Computed values

amorphous InGaZnO4 quenched at 3 K/ps, In atom (bonded to 5 O; 2.62 Å from the defect) at interstitial H (charge -1; as a hydroxyl; nearest metals Ga at 2.5 Å, Zn at 2.5 Å, In at 2.6 Å, In at 2.6 Å and Zn at 3.3 Å) | r2SCAN (remark: not checked against measurements; a learned potential made the glass; it may ionize in a larger cell; metals trap two of the electrons, and in HSE06 such forms are almost never as stable as charge +1; without the cell's charged background, about 0.2 eV higher per unit of positive charge; with the core hole its sign may differ) | initial-state In 1s core-level binding energy shift relative to the In average in the defect-free film: 0.44 eV | initial-state contribution to the In 1s binding energy shift, referenced to the same atom with no defect present: 0.12 eV